compound & space group & case & functional & remark & result \\
\hline
BaAu & Pnma & r²SCAN geometry, b < c < a setting & HSE06 + Boltzmann transport with a constant relaxation time & the same calculation in r2SCAN missed its lab check on Hall coefficients for a constant mean free path; the mean Hall coefficient's sign depends on the scattering that is assumed & ordinary low-field Hall coefficient RH for B ∥ a at 295 K (negative for electrons) 4.29 ×10⁻¹⁰ m³/C; ordinary low-field Hall coefficient RH for B ∥ b at 295 K (negative for electrons) -3.23 ×10⁻¹⁰ m³/C; ordinary Hall coefficient R0 in the low-field limit (T = 295 K, H ∥ c, negative for electrons) 10.5 ×10⁻¹⁰ m³/C; direction-averaged ordinary low-field Hall coefficient RH at 295 K (negative for electrons) 3.84 ×10⁻¹⁰ m³/C \\
parkerite-type Rh₃Bi₂S₂ & - & r2SCAN-relaxed structure, c < b < a & LAK + Boltzmann transport with a constant relaxation time & the same calculation in r2SCAN missed its lab check on Hall coefficients for a constant mean free path; a component's sign depends on the scattering that is assumed; so anisotropic that a polycrystal's value can lie far from the mean & direction-averaged ordinary low-field Hall coefficient RH at 295 K (negative for electrons) -1.41 ×10⁻¹⁰ m³/C \\
Li₂La₂Si₃ & Cmcm & DFT-r2SCAN optimised structure, a0 < c0 < b0 & HSE06 + Boltzmann transport with a constant relaxation time & the same calculation in r2SCAN missed its lab check on Hall coefficients for a constant mean free path; the mean Hall coefficient's sign depends on the scattering that is assumed; so anisotropic that a polycrystal's value can lie far from the mean & ordinary low-field Hall coefficient RH for B ∥ a at 295 K (negative for electrons) -30.0 ×10⁻¹⁰ m³/C; ordinary low-field Hall coefficient RH for B ∥ b at 295 K (negative for electrons) 34.5 ×10⁻¹⁰ m³/C; ordinary Hall coefficient R0 in the low-field limit (T = 295 K, H ∥ c, negative for electrons) 18.4 ×10⁻¹⁰ m³/C; direction-averaged ordinary low-field Hall coefficient RH at 295 K (negative for electrons) 7.65 ×10⁻¹⁰ m³/C \\
Ta2V3Si & P63/mmc & r2SCAN structure & r2SCAN + Boltzmann transport with a constant mean free path & this method missed its lab check & ordinary low-field Hall coefficient RH for B ∥ a at 295 K (negative for electrons) 3.30 ×10⁻¹⁰ m³/C; ordinary Hall coefficient R0 in the low-field limit (T = 295 K, H ∥ c, negative for electrons) -3.23 ×10⁻¹⁰ m³/C; direction-averaged ordinary low-field Hall coefficient RH at 295 K (negative for electrons) 1.13 ×10⁻¹⁰ m³/C \\